Computed values

r2SCAN+rVV10 gives a defect-free freestanding 1H-WS2 monolayer with one Br atom on it (remark: bonds of the sheet break open; new bonds form within the sheet; the atom probably desorbs more easily than it passes) a zero-point correction to the barrier to pass through the sheet from where it lands of 0.02 eV.

r2SCAN+rVV10 gives one S atom on free-standing monolayer 1H-WSe2 with two Se vacancies, one in each face and as close as they can be (remark: bonds of the sheet break open; only between two bound sites, not for getting free; assumes that the spin changes freely; leaving the opening costs more) a zero-point correction to the barrier to pass through the sheet from where it lands of -0.01 eV.

r2SCAN+rVV10 predicts that a single F atom on free-standing single-layer 1H-MoS2 with a monovacancy in the upper S plane (remark: bonds of the sheet break open; the atom probably desorbs more easily than it passes) has a zero-point correction to the barrier to pass through the sheet from where it lands (from above) of -0.01 eV.

r2SCAN+rVV10 gives one F atom on free-standing monolayer h-BN with an O-substituted single B vacancy (its 3 rim atoms replaced by O) (remark: bonds of the sheet break open) a zero-point correction to the barrier to pass through the sheet from where it lands of 0.00 eV.